Ag2(NH3)4SO4 (P-421c); r²SCAN+rVV10; square root of the per-axis mean-square displacement (MSD) of Ag at 298 K 0.164 Å; square root of the per-axis mean-square displacement (MSD) of O at 298 K 0.175 Å; square root of the per-axis mean-square displacement (MSD) of N at 298 K 0.162 Å; square root of the per-axis mean-square displacement (MSD) of H at 298 K 0.208 Å; square root of the per-axis mean-square displacement (MSD) of S at 298 K 0.130 Å